According to r2SCAN+rVV10, InAlO3 [R3m] (+0.5% uniaxial strain along [11-20]) has a volume of 10.8 Å³/atom.